DFT results

Within PBE, B2 MnPd (space group Pm-3m) (+2% uniaxial strain along [001]) is found to have a density of states N(E) averaged over approximately EF ± 0.4 eV of 0.558 states/eV per atom and a largest on-site spin moment of 3.767 μ_B. Experiment gives unstrained MnPd (CuAuI type, P4/mmm) an ordered moment of 4.4 μB (for Mn, 298 K, neutron diffraction).

Within PBEsol, Heusler TiFe2Sn (space group Fm-3m) (-2.4% biaxial strain in the (001) plane) (remark: without LO-TO splitting) is found to have a top zone-centre optical mode of 293 1/cm.

Within PBE, a sheet of InSe is found to have a calculated minimum vertical band gap of 1.836 eV.

Al1 Cu1 Ti2 (space group Pmmm, #47) was studied in PBE, where its minimum optical phonon frequency ω_min at the Γ point (imaginary modes negative) equals 154.6 1/cm.

Ga2PAs (space group Cm) (+3% biaxial strain in the (001) plane) was studied in PET-OMAD-S (machine-learned potential), where its E_strained − E_unstrained equals 14.81 meV per atom and its avg. in-plane stress (+ = tension) equals 3.592 GPa.

Within PET-OMAD-S (machine-learned potential), Pt1 S1 (space group P4_2/mmc, #131) (+0.5% biaxial strain in the (100) plane) is found to have a minimum optical phonon frequency ω_min at the Γ point (imaginary modes negative) of 104.2 1/cm.

Al5 Ta1 (space group R-3c, #167) (+2.25% uniaxial strain along [0001]) was studied in PBEsol, where its mean lateral strain ε_lat equals -0.533 %.

Cu2S (space group Pn-3m) was studied in GW (G0W0@PBE), where its calculated Eg equals 1.7 eV. As measured, Cu2S (P21/c) has a band gap of 1.2 eV (indirect).